1. Ti₅CN₄ (R-3m): r2SCAN+rVV10 total magnetic moment per atom 0.00 μB/atom
2. NdGa intermetallic (Cmcm): r2SCAN+rVV10 E_f -0.70 eV/atom
3. BaSi2O5 (C2/c): HSE06 calculated electronic band gap 6.57 eV
4. Al₂ZnGeN₄ (I-42m): r2SCAN+rVV10 E_f -1.03 eV/atom
5. 1T-titanium diselenide: r2SCAN+rVV10 incompressibility 37 GPa
6. Sr₄Ta₆O₁₉ (strontium tantalum oxide) (I23): r2SCAN+rVV10 calculated electronic band gap 2.83 eV
7. Sb₅Se₈ (F-43m): r²SCAN incompressibility 30 GPa
8. orthorhombic erbium chromite: r²SCAN volumetric mass density 8.30 g cm⁻³, energy relative to competing phases -53 meV atom⁻¹
9. SrIr₂Si₂ (strontium iridium silicide) (I4/mmm): r2SCAN, for its lowest face surface energy 1.14 J/m2, work function Φ 1.57 eV
10. Bi₇Al₁₆NbSe₃₂ (bismuth aluminum niobium selenide) (I4): r²SCAN rigidity modulus 19 GPa, Young's modulus E 45 GPa
11. CrYTeO₆ (P-31c): HSE06 mean atomic volume 12.2 A^3/atom
12. USbSe4 (C2/m): r2SCAN+rVV10 interlayer slip barrier per unit area 1.45 meV/Å², sliding energy barrier (higher value if there are two interlayer gaps) 1.45 meV/Å²
13. double perovskite CoSr₂TeO₆: r2SCAN+U calculated Eg^dir 2.49 eV
14. CuCd₂InSe₄ (copper cadmium indium selenide) (Cm): r2SCAN+rVV10 volumetric mass density 5.69 g cm⁻³, energy relative to competing phases 28 meV atom⁻¹, cohesive energy (E_coh) 3.13 eV/atom
15. In₂V₂O₇ (indium vanadium oxide) (Fd-3m): r²SCAN mean atomic volume 10.8 A^3/atom
16. PbBrF (P4/nmm): r2SCAN+rVV10 rigidity modulus 20 GPa, Young's modulus E 53 GPa